Calculated properties

crystal	symmetry	system	functional	calculated electronic band gap [eV]	measured
Al$_{6}$PAs$_{5}$	P$\bar{4}$m2, no. 115	at 4 GPa	PBEsol	1.2	-
Sn$_{2}$Ge$_{3}$SiN$_{8}$	R3m, no. 160	under uniaxial strain of +0.75% in the [0001] direction	HSE06	2.7	-
PtTeBr$_{2}$	P2$_{1}$/m, no. 11	-	HSEsol	1.6	-
W$_{3}$MoRh$_{2}$	Fmm2, no. 42	-	WC	0.0	-
TiMoGe$_{4}$	C2/m, no. 12	-	r2SCAN	0.0	-
V$_{3}$Re	Cmmm, no. 65	-	HSE06	0.0	V3Re (A15, Pm-3n): band gap 0 eV (a metal, no gap)
KSrSCl	R3m, no. 160	-	HSE06	4.3	-
BeZn$_{2}$CdSeTe$_{3}$	Pm, no. 6	at 2 GPa	HSE12	2.2	-
NbCoNiAl	F$\bar{4}$3m, no. 216	+2% [111] uniaxial strain, lateral dimensions fixed	r2SCAN	0.0	-
Y$_{2}$PtAg	P4/mmm, no. 123	-	TM	0.0	-
MgAg2	C2/c	-	HSE06	0.0	-
AlGe$_{2}$Sb	I$\bar{4}$2d, no. 122	(001) in-plane biaxial strain of +0.8%	HISS	1.0	-